Computed values

[HSE06] hexagonal lanthanum oxide, Mn-on-La substitution, total spin moment of 3 μB in the +1 charge state and 4 μB in the 0 charge state, with a metastable structure in the 0 charge state (remark: one charge is never the lowest (negative U)): mass-weighted displacement ΔQ between the charge states (+1/0) = 3.12 amu^½ Å, largest displacement of an atom between the charge states (+1/0) = 0.27 Å
[HSE06 on r2SCAN geometries] amorphous InGaZnO4 of low density (4.75 g/cm³), In atom (with a share of the trapped electrons; neighbours O at 2.24, 2.25, 2.44 and 2.63 Å; nearest metal Ga at 3.15 Å; 3.74 Å from the defect) at an O vacancy holding one H (charge -1; as H on metal; the missing O was bonded to 2 In and 1 Ga; nearest metals Ga at 1.7 Å, In at 2.6 Å, Ga at 3.2 Å, Zn at 3.3 Å and In at 3.5 Å) (remark: such values missed their lab check, which had only other elements; a learned potential made the glass; it may ionize in a larger cell; metals trap two of the electrons, and in HSE06 such forms are almost never as stable as charge +1): quadrupole coupling C_Q of ¹¹⁵In = 193 MHz, field-gradient asymmetry η = 0.79
[r2SCAN on r2SCAN+rVV10 geometries] bare Al(111) surface, O atom (in Cl3MoO; bonded to Mo) of the adsorbed product of the step MoOCl4 → MoOCl3* + Cl*, adsorbed at a surface density of 0.91 × 10¹⁴ per cm² (remark: the product may have lower forms): Bader charge of O (ground state) = -0.75 e, Bader charge of O (with the core hole, counting its charge) = -0.57 e, adsorbate's gain of Bader electrons with the core hole (which overstates the charge transfer) = 0.98
[harmonic transition-state theory on r2SCAN+rVV10//rev-vdW-DF2] the reaction AlH2(Cp)* → AlH2* + (Cp)* on Al/Sc-terminated Al3Sc(111) (remark: the same calculation in rev-vdW-DF2 missed its lab check on barriers): log10 of the forward rate constant in s⁻¹ (200 °C) = 10.8, log10 of the forward rate constant in s⁻¹ (300 °C) = 11.1, log10 of the forward rate constant in s⁻¹ (400 °C) = 11.4, log10 of the backward rate constant in s⁻¹ (300 °C, per site at unit coverages) = 3.2, log10 of the reaction probability per collision from the gas (300 °C) = 0.0
[r2SCAN-D4//ωB97X-D3(BJ)] ionizing electron–molecule collision e + Cd(OH) → OH + Cd⁺ + 2e in the gas phase (remark: not checked against measurements): thermochemical threshold energy at 0 K = 10.35 eV
[ωB97M(2)//PBE0-D3(BJ)] gas-phase reaction Rh(EtCp)(cod) → RhH(cod) + cyclo[C(CHCH3)CHCHCHCH], cod: 1,5-cyclooctadiene (remark: not checked against measurements): reaction enthalpy at 298 K = 354.4 kJ/mol
[CCSD(T) with measured sublimation enthalpies] the reaction MoH2Cp2(g) → Mo(s) + 5 C2H2(g) + H2(g): reaction enthalpy at 298 K = 9.06 eV
[r2SCAN on r2SCAN+rVV10 geometries] H/Ru(0001) (1 ML, fcc hollow), surface Ru atom (bonded to 2 H and 9 Ru, and to C of the adsorbate; 0.2 Å above the adsorbate-free surface's top heavy atom) beside reacted hexafluorobutadiene (turned into C4HF6 (with H from the slab, on Ru)), adsorbed at a surface density of 0.99 × 10¹⁴ per cm² (remark: other products may be lower): Bader charge of Ru (ground state) = 0.23 e, Bader charge of Ru (with the core hole, counting its charge) = -0.10 e
[ωB97M-V//ωB97X-D3(BJ)] gas-phase dissociative ionization e⁻ + Mo(CO)4(NMe3) → Mo(CO)4 + NMe3⁺ + 2 e⁻ (remark: not checked against measurements): thermochemical threshold energy at 0 K = 9.11 eV
[ωB97X-D3(BJ)] gaseous CuCl(CO)⁻, doublet, anion of: carbonylchlorocopper: harmonic wavenumber (mode 1 of 6 in ascending order) = 84 cm-1, harmonic wavenumber (mode 2 of 6 in ascending order) = 89 cm-1, harmonic wavenumber (mode 3 of 6 in ascending order) = 178 cm-1, harmonic wavenumber (mode 4 of 6 in ascending order) = 305 cm-1, harmonic wavenumber (mode 5 of 6 in ascending order) = 433 cm-1, harmonic wavenumber (mode 6 of 6 in ascending order) = 1857 cm-1
[r2SCAN-D4//PBE0-D3(BJ)] gas-phase reaction W(CO)5(PMe3) → W(CO)5 + PMe3 (remark: this method missed its lab check): bond dissociation enthalpy at 298 K = 218.9 kJ/mol
[r2SCAN+rVV10] OH-terminated amorphous SiO2 (4.1 OH nm⁻²), reaction O-H* + B2H6 → O-BH2* + BH3* + H2 (with further changes of bonds), 1.45 nm² surface unit cell (remark: not checked against measurements; one patch of a glass that a learned potential made; the slab has a lower form): reaction energy (from the separated reactants to the separated products, with the surface annealed) = -0.09 eV